DFT results

Formula  Symmetry  Theory  Mean Bader basin volume (Ni) [Å³]  Mean Bader basin volume (Sn) [Å³]  Mean Bader basin volume (Sb) [Å³]
Ni7SnSb2  I4/mmm, #139  DFT-r2SCAN  12.7  14.8  20.1